First-principles data

compound; symmetry; theory; net magnetization [μB per atom]
KNbO3; Amm2; r2SCAN; 0.0